First-principles data

Formula; Symmetry; System; Method; Remark; Surface energy [J/m2]
Cr3N4(20-23) surface; No. 187; -; DFT-r2SCAN; -; 1.79
La2NiHfO6(010) surface; No. 14; -; r2SCAN+U; -; 1.29
NaInSe2(10-11) surface; No. 166; -; DFT-r2SCAN; -; 0.40
RaMgSi; P4/nmm; (001) surface; DFT-r2SCAN; -; 0.23
HfCoAuZn(001) surface; No. 119; -; DFT-r2SCAN; -; 2.01
olivine-type Ca2SnS4(120) surface; -; -; r2SCAN+rVV10; perhaps lowered by a distortion; 0.64
Ca5Sn2(111) surface; No. 66; -; DFT-r2SCAN; perhaps lowered by a distortion; 0.65
Bi11MnO11(SO3)6F(110) surface; No. 1; -; DFT-r2SCAN; perhaps lowered by a distortion; 0.40
Y3Pd(110) surface; No. 62; -; DFT-r2SCAN; -; 1.12
Cs12Ag5BiCuTa5Te24(010) surface; No. 22; -; r2SCAN+rVV10; -; 0.20
RbSc2SnO2(0001) surface; No. 164; -; DFT-r2SCAN; -; 0.47
KNbTe2(0001) surface; No. 194; -; r2SCAN+rVV10; may be polar; 0.86
OsSi4P4(112) surface; No. 1; -; DFT-r2SCAN; -; 1.43
Hf2GeC(20-21) surface; No. 194; -; DFT-r2SCAN; -; 1.98
AlZr2Te2; I4/mmm; (001) surface; r2SCAN+rVV10; -; 0.29
Ca4La4IrPd31Al8(001) surface; No. 47; -; DFT-r2SCAN; -; 1.21
copper tungsten sulfide(001) surface; No. 111; -; DFT-r2SCAN; -; 0.04
BC18O2F15; P-1; (110) surface; r2SCAN+rVV10; -; 0.10
Ir2Zn2Sb; Pcca; (010) surface; DFT-r2SCAN; -; 0.99
Ti3Ir2AlO(331) surface; No. 227; -; DFT-PBEsol; -; 2.40
SrLaRu2O6(011) surface; No. 31; -; DFT-r2SCAN; -; 1.37
KSc2NbS4(001) surface; No. 13; -; DFT-r2SCAN; perhaps lowered by a distortion; 0.60
Zr3GeC2(10-10) surface; No. 194; -; DFT-r2SCAN; -; 1.85
CaLu3CuAu3Si4; P63/mmc; (10-11) surface; DFT-r2SCAN; -; 1.22
Zr9Ta7N24(11-20) surface; No. 146; -; DFT-r2SCAN; -; 1.61
Hf5Ru8In5; I4/m; (110) surface; DFT-r2SCAN; -; 1.51
Co7AlO12(11-20) surface; No. 148; no spin; DFT-r2SCAN; may be polar; 2.42
LaHf2Ir2; I4/mmm; (105) surface; DFT-r2SCAN; -; 1.63
lead monoxide(112) surface; No. 88; -; DFT-r2SCAN; -; 0.32
K2CuNbSe4(001) surface; No. 70; -; r2SCAN+rVV10; -; 0.17
ScGa3Al2(01-12) surface; No. 164; -; DFT-r2SCAN; -; 0.98
orthorhombic ZnSiN2; Pna21; (210) surface; DFT-r2SCAN; may be polar; 2.31